At the PW91 level, SnGe5Si2 (space group P3m1) shows a ΔH_f of 0.06 eV/atom.